Relaxed structures from a DFT study of Ga on Si's site next to N on C's site in SiC (P63mc)

They can include metastable forms and reference structures, such as a clean host or a free molecule. Learned potentials proposed many of the starting structures, and made any amorphous part.

A periodic cell (C79GaNSi79), relaxed in HSE06:
160
Lattice="-6.1457 10.6446 0 7.6821 -2.6612 -10.0564 -12.2914 -5.3223 0" pbc="T T T"
Si -3.073 -5.322 -10.055
Si -4.61 -2.662 -10.055
Si 6.144 -0.003 -10.055
Si -4.609 2.661 -10.038
Si -1.536 2.661 -10.037
Si -3.073 5.322 -10.037
C -6.147 -5.323 -8.17
C -3.073 -5.322 -8.17
C -7.682 -2.66 -8.171
C -4.61 -2.66 -8.17
C -1.538 -2.661 -8.17
C 1.535 -2.663 -8.173
C 4.608 -2.665 -8.175
C -9.218 0.001 -8.172
C -6.146 0.003 -8.175
C -3.072 0.002 -8.174
C -0.003 0.001 -8.172
C 3.069 0.001 -8.175
C -10.754 2.663 -8.171
C -7.68 2.661 -8.175
C -4.606 2.664 -8.168
C -1.54 2.664 -8.167
C 1.534 2.663 -8.172
C -6.144 5.323 -8.174
C -3.073 5.319 -8.168
C 0 5.323 -8.171
Si -4.61 -6.208 -7.536
Si -6.146 -3.549 -7.537
Si -3.075 -3.549 -7.536
Si -0.003 -3.548 -7.541
Si -7.682 -0.886 -7.542
Si -4.61 -0.884 -7.544
Si -1.539 -0.888 -7.54
Si 1.534 -0.887 -7.543
Si 4.604 -0.889 -7.546
Si -9.218 1.776 -7.542
Si -6.149 1.773 -7.54
Si -3.073 1.77 -7.534
Si 0.002 1.773 -7.539
Si 3.072 1.774 -7.542
Si -7.681 4.435 -7.544
Si -4.614 4.438 -7.534
Si -1.532 4.439 -7.534
Si 1.538 4.437 -7.541
Si -3.074 7.099 -7.54
Si 0.001 7.099 -7.541
C -7.694 -6.215 -5.663
C -9.221 -3.548 -5.652
C -10.755 -0.886 -5.651
C -7.682 -0.886 -5.651
C -4.61 -0.876 -5.662
C -1.539 -0.886 -5.651
C 1.531 -0.887 -5.653
C -12.293 1.775 -5.651
C -9.218 1.775 -5.651
C -6.145 1.776 -5.652
C -0.002 1.775 -5.65
C -7.674 4.431 -5.662
C -6.148 7.096 -5.651
C -3.076 7.094 -5.651
C -6.146 -3.549 -5.647
C -3.076 -3.548 -5.647
C -3.072 1.777 -5.648
C -10.756 4.438 -5.646
C -4.608 4.435 -5.649
C -1.535 4.437 -5.648
Si -6.16 -5.329 -5.026
Si -7.681 -2.662 -5.028
Si -1.54 -2.662 -5.027
Si -4.61 -2.647 -5.025
Si -12.289 0.003 -5.027
Si -9.217 0.001 -5.029
Si -6.146 0.002 -5.028
Si -3.074 0.002 -5.027
Si -0.003 0 -5.028
Si 3.068 -0.001 -5.03
Si -10.755 2.665 -5.027
Si -7.681 2.662 -5.028
Si -4.609 2.662 -5.026
Si -1.535 2.663 -5.025
Si 1.537 2.662 -5.028
Si -9.207 5.316 -5.024
Si -6.145 5.322 -5.027
Si -3.072 5.322 -5.025
Si -4.612 7.983 -5.029
Si -1.54 7.983 -5.029
C -4.609 -2.562 -3.164
C -12.38 5.271 -3.165
C -9.132 5.274 -3.164
C -9.239 -5.323 -3.143
C -10.756 -2.661 -3.143
C -7.682 -2.662 -3.142
C -12.289 0 -3.142
C -9.219 -0.001 -3.143
C -6.154 0.011 -3.142
C -3.064 0.016 -3.141
C -0.006 0.001 -3.142
C -13.838 2.644 -3.142
C -7.676 2.649 -3.141
C -10.755 2.662 -3.142
C -4.608 2.661 -3.142
C -1.533 2.666 -3.141
C -6.127 5.322 -3.141
C -3.069 5.317 -3.141
C -7.683 7.983 -3.142
C -4.612 7.982 -3.144
Ga -10.756 6.209 -2.56
Si -10.762 -4.436 -2.516
Si -7.693 -4.446 -2.527
Si -12.288 -1.772 -2.513
Si -9.217 -1.776 -2.516
Si -6.141 -1.763 -2.527
Si -3.076 -1.762 -2.526
Si -13.828 0.881 -2.515
Si -10.753 0.889 -2.515
Si -7.682 0.887 -2.517
Si -4.61 0.887 -2.517
Si -1.535 0.893 -2.514
Si -15.367 3.547 -2.519
Si -12.305 3.544 -2.527
Si -9.206 3.546 -2.526
Si -6.144 3.547 -2.517
Si -3.072 3.547 -2.513
Si -7.672 6.2 -2.526
Si -4.602 6.208 -2.515
Si -6.149 8.869 -2.516
C -10.748 -4.435 -0.623
C -12.291 -1.776 -0.622
C -9.217 -1.775 -0.623
C -6.136 -1.795 -0.626
C -13.825 0.892 -0.622
C -10.755 0.888 -0.622
C -7.683 0.886 -0.622
C -4.609 0.884 -0.624
C -1.537 0.881 -0.622
C -15.362 3.549 -0.626
C -6.148 3.549 -0.624
C -3.073 3.549 -0.622
C -12.276 3.567 -0.625
C -9.231 3.566 -0.625
C -13.803 6.212 -0.626
C -7.705 6.212 -0.624
C -4.614 6.21 -0.622
C -9.227 8.848 -0.625
C -6.145 8.87 -0.623
N -10.754 6.209 -0.479
Si -7.683 -2.66 -0.002
Si -9.22 -0.001 0.001
Si -6.143 -0.004 -0.001
Si -3.077 -0.008 -0.002
Si -13.825 2.668 -0.002
Si -10.755 2.659 -0.001
Si -7.685 2.666 -0.001
Si -4.611 2.661 -0.002
Si -18.434 5.322 0.001
Si -15.356 5.321 -0.003
Si -6.153 5.321 -0.001
Si -3.074 5.324 0.001
Si -7.68 7.985 0
Si -4.608 7.984 -0.001

A periodic cell (C79GaNSi79), relaxed in DD-r2SCAN (15.1% exact exchange):
160
Lattice="-6.1389 10.6329 0 7.6736 -2.6582 -10.0476 -12.2778 -5.3164 0" pbc="T T T"
Si -3.069 -5.317 -10.046
Si -4.605 -2.659 -10.045
Si -1.536 -2.659 -10.046
Si 6.137 -0.003 -10.045
Si -10.74 2.658 -10.046
Si -4.604 2.658 -10.028
Si -1.535 2.658 -10.028
Si 4.603 2.66 -10.046
Si -3.07 5.316 -10.028
C -6.141 -5.317 -8.163
C -3.069 -5.316 -8.163
C -7.674 -2.658 -8.163
C -4.605 -2.657 -8.163
C -1.537 -2.658 -8.163
C 1.533 -2.66 -8.165
C 4.602 -2.662 -8.167
C -9.208 0.001 -8.164
C -6.139 0.003 -8.168
C -3.069 0.002 -8.166
C -0.003 0.001 -8.165
C 3.066 0 -8.167
C -10.743 2.659 -8.163
C -7.672 2.658 -8.168
C -4.601 2.661 -8.161
C -1.538 2.661 -8.16
C 1.532 2.659 -8.165
C -6.138 5.317 -8.166
C -3.07 5.313 -8.161
C 0 5.317 -8.163
Si -4.605 -6.201 -7.529
Si -6.14 -3.545 -7.53
Si -3.072 -3.545 -7.529
Si -0.003 -3.544 -7.533
Si -7.674 -0.886 -7.535
Si -4.606 -0.884 -7.537
Si -1.537 -0.887 -7.533
Si 1.532 -0.886 -7.536
Si 4.599 -0.888 -7.538
Si -9.209 1.773 -7.534
Si -6.142 1.771 -7.533
Si -3.07 1.768 -7.527
Si 0.001 1.771 -7.532
Si 3.068 1.772 -7.535
Si -7.673 4.43 -7.537
Si -4.609 4.433 -7.527
Si -1.531 4.434 -7.527
Si 1.536 4.432 -7.534
Si -3.071 7.091 -7.532
Si 0 7.09 -7.533
C -7.685 -6.208 -5.657
C -4.605 -0.876 -5.656
C -7.666 4.426 -5.656
C -9.211 -3.544 -5.646
C -6.14 -3.545 -5.641
C -3.073 -3.544 -5.641
C -10.744 -0.885 -5.645
C -7.674 -0.885 -5.646
C -1.538 -0.885 -5.645
C 1.529 -0.887 -5.648
C -12.279 1.773 -5.645
C -9.209 1.773 -5.646
C -6.138 1.774 -5.647
C -3.069 1.775 -5.643
C -0.002 1.773 -5.645
C -10.745 4.433 -5.641
C -4.603 4.43 -5.644
C -1.534 4.432 -5.643
C -6.141 7.088 -5.645
C -3.073 7.086 -5.646
Si -6.153 -5.323 -5.02
Si -7.673 -2.659 -5.023
Si -1.539 -2.659 -5.022
Si -4.605 -2.644 -5.019
Si -12.276 0.003 -5.021
Si -9.207 0.001 -5.023
Si -6.139 0.002 -5.023
Si -3.071 0.002 -5.022
Si -0.004 -0.001 -5.023
Si 3.065 -0.001 -5.025
Si -10.743 2.662 -5.022
Si -7.672 2.659 -5.023
Si -4.604 2.659 -5.021
Si -1.534 2.66 -5.02
Si 1.535 2.659 -5.023
Si -9.197 5.311 -5.019
Si -6.138 5.316 -5.022
Si -3.069 5.316 -5.02
Si -4.608 7.974 -5.024
Si -1.538 7.974 -5.024
C -4.604 -2.561 -3.161
C -12.365 5.266 -3.161
C -9.124 5.269 -3.161
C -9.228 -5.317 -3.14
C -10.744 -2.658 -3.14
C -7.674 -2.66 -3.139
C -12.276 0 -3.139
C -9.209 -0.001 -3.14
C -6.147 0.01 -3.139
C -3.062 0.015 -3.138
C -0.006 0 -3.139
C -13.822 2.641 -3.139
C -7.668 2.646 -3.138
C -10.744 2.659 -3.139
C -4.603 2.658 -3.139
C -1.531 2.663 -3.138
C -6.121 5.316 -3.138
C -3.066 5.312 -3.138
C -7.675 7.974 -3.139
C -4.607 7.973 -3.14
Ga -10.744 6.202 -2.559
Si -10.75 -4.432 -2.513
Si -7.683 -4.441 -2.524
Si -12.275 -1.77 -2.511
Si -9.207 -1.774 -2.513
Si -6.134 -1.762 -2.524
Si -3.074 -1.761 -2.523
Si -13.813 0.88 -2.512
Si -10.742 0.888 -2.513
Si -7.673 0.886 -2.514
Si -4.605 0.886 -2.514
Si -1.534 0.891 -2.512
Si -15.35 3.543 -2.516
Si -12.291 3.541 -2.524
Si -9.196 3.543 -2.524
Si -6.138 3.543 -2.514
Si -3.068 3.543 -2.511
Si -7.665 6.193 -2.523
Si -4.598 6.201 -2.513
Si -6.142 8.859 -2.513
C -10.737 -4.43 -0.622
C -12.278 -1.774 -0.621
C -9.207 -1.773 -0.622
C -6.129 -1.793 -0.624
C -13.81 0.891 -0.621
C -10.743 0.887 -0.621
C -7.675 0.885 -0.621
C -4.604 0.883 -0.623
C -1.536 0.88 -0.621
C -15.345 3.545 -0.625
C -6.142 3.545 -0.623
C -3.069 3.545 -0.621
C -12.263 3.563 -0.624
C -9.221 3.562 -0.624
C -13.788 6.205 -0.624
C -7.697 6.205 -0.623
C -4.61 6.203 -0.621
C -9.218 8.838 -0.624
C -6.139 8.86 -0.622
N -10.743 6.202 -0.48
Si -7.675 -2.657 -0.001
Si -6.136 -0.004 0
Si -3.074 -0.007 -0.001
Si -13.81 2.665 -0.002
Si -10.743 2.657 0
Si -7.676 2.662 0
Si -4.606 2.658 -0.001
Si -15.34 5.315 -0.002
Si -6.146 5.315 0
Si -7.672 7.975 0
Si -4.604 7.975 0

A periodic cell (C79GaNSi79), relaxed in r2SCAN:
160
Lattice="-6.1558 10.6621 0 7.6947 -2.6655 -10.0771 -12.3115 -5.3311 0" pbc="T T T"
Si -3.078 -5.331 -10.075
Si -4.618 -2.666 -10.074
Si -1.54 -2.666 -10.075
Si 6.154 -0.002 -10.074
Si -10.77 2.665 -10.075
Si -4.618 2.665 -10.057
Si -1.538 2.665 -10.057
Si 4.615 2.667 -10.075
Si -3.078 5.332 -10.057
C -6.158 -5.332 -8.187
C -3.078 -5.331 -8.187
C -7.695 -2.665 -8.187
C -4.618 -2.665 -8.187
C -1.541 -2.666 -8.187
C 1.538 -2.667 -8.189
C 4.615 -2.669 -8.191
C -9.234 0.001 -8.189
C -6.156 0.003 -8.192
C -3.078 0.002 -8.19
C -0.003 0.001 -8.189
C 3.074 0.001 -8.192
C -10.772 2.667 -8.187
C -7.693 2.665 -8.192
C -4.614 2.668 -8.185
C -1.542 2.668 -8.184
C 1.536 2.667 -8.189
C -6.155 5.332 -8.19
C -3.078 5.327 -8.185
C 0 5.332 -8.188
Si -4.618 -6.218 -7.551
Si -6.157 -3.555 -7.552
Si -3.081 -3.555 -7.551
Si -0.003 -3.554 -7.556
Si -7.695 -0.888 -7.557
Si -4.618 -0.886 -7.559
Si -1.542 -0.89 -7.555
Si 1.536 -0.888 -7.558
Si 4.612 -0.89 -7.561
Si -9.234 1.778 -7.556
Si -6.159 1.776 -7.555
Si 0.002 1.776 -7.554
Si 3.077 1.777 -7.557
Si -7.694 4.442 -7.559
Si 1.54 4.444 -7.556
Si -3.08 7.111 -7.554
Si 0 7.11 -7.556
Si -3.079 1.773 -7.549
Si -4.621 4.445 -7.55
Si -1.535 4.446 -7.549
C -7.706 -6.225 -5.674
C -9.236 -3.554 -5.663
C -6.157 -3.554 -5.658
C -3.081 -3.554 -5.658
C -10.773 -0.888 -5.662
C -7.695 -0.887 -5.663
C -4.618 -0.878 -5.673
C -1.542 -0.888 -5.662
C 1.533 -0.889 -5.664
C -12.313 1.778 -5.662
C -9.234 1.778 -5.662
C -6.155 1.778 -5.663
C -3.077 1.78 -5.66
C -0.002 1.778 -5.661
C -10.774 4.445 -5.658
C -7.687 4.439 -5.673
C -4.616 4.443 -5.66
C -1.538 4.444 -5.659
C -6.158 7.108 -5.662
C -3.082 7.105 -5.663
Si -6.17 -5.338 -5.035
Si -7.694 -2.666 -5.037
Si -4.618 -2.652 -5.034
Si -1.543 -2.667 -5.036
Si -12.309 0.003 -5.036
Si -9.233 0.001 -5.038
Si -6.156 0.002 -5.038
Si -3.079 0.002 -5.036
Si -0.004 -0.001 -5.037
Si 3.073 -0.001 -5.039
Si -10.773 2.669 -5.036
Si -7.693 2.666 -5.038
Si -4.617 2.666 -5.036
Si -1.538 2.667 -5.035
Si 1.539 2.666 -5.037
Si -9.223 5.325 -5.034
Si -6.155 5.331 -5.037
Si -3.078 5.331 -5.035
Si -4.62 7.996 -5.038
Si -1.542 7.996 -5.038
C -4.617 -2.568 -3.171
C -12.399 5.28 -3.171
C -9.149 5.283 -3.171
C -9.254 -5.331 -3.149
C -10.774 -2.666 -3.149
C -7.695 -2.667 -3.149
C -12.309 0 -3.148
C -9.235 -0.001 -3.149
C -6.164 0.01 -3.148
C -3.07 0.015 -3.147
C -0.006 0 -3.149
C -13.86 2.649 -3.148
C -10.773 2.667 -3.148
C -7.689 2.653 -3.148
C -4.615 2.665 -3.149
C -1.535 2.67 -3.147
C -6.138 5.331 -3.148
C -3.075 5.326 -3.147
C -7.697 7.996 -3.148
C -4.62 7.995 -3.15
Ga -10.774 6.219 -2.568
Si -7.704 -4.453 -2.532
Si -10.78 -4.444 -2.521
Si -12.309 -1.775 -2.518
Si -9.232 -1.779 -2.521
Si -6.151 -1.767 -2.531
Si -3.082 -1.766 -2.531
Si -13.851 0.883 -2.519
Si -10.771 0.891 -2.52
Si -7.694 0.888 -2.521
Si -4.618 0.888 -2.522
Si -1.538 0.894 -2.519
Si -15.392 3.552 -2.523
Si -12.324 3.551 -2.531
Si -9.222 3.553 -2.531
Si -6.155 3.553 -2.522
Si -3.077 3.552 -2.518
Si -7.687 6.21 -2.531
Si -4.61 6.218 -2.52
Si -6.159 8.883 -2.521
C -10.766 -4.442 -0.624
C -12.312 -1.778 -0.622
C -9.232 -1.778 -0.624
C -6.146 -1.798 -0.626
C -13.848 0.893 -0.623
C -10.773 0.889 -0.623
C -7.696 0.887 -0.623
C -4.617 0.886 -0.625
C -1.54 0.882 -0.623
C -15.387 3.555 -0.627
C -12.297 3.573 -0.626
C -9.246 3.572 -0.626
C -6.159 3.555 -0.625
C -3.078 3.554 -0.623
C -13.826 6.222 -0.626
C -7.718 6.222 -0.625
C -4.622 6.22 -0.623
C -9.243 8.862 -0.626
C -6.156 8.885 -0.624
N -10.772 6.219 -0.482
Si -7.696 -2.665 0
Si -6.153 -0.004 0
Si -3.082 -0.007 -0.001
Si -13.849 2.672 -0.001
Si -10.772 2.664 0
Si -7.697 2.67 0
Si -4.619 2.666 -0.001
Si -15.382 5.329 -0.001
Si -6.163 5.33 0
Si -7.693 7.997 0.001
Si -4.616 7.997 0
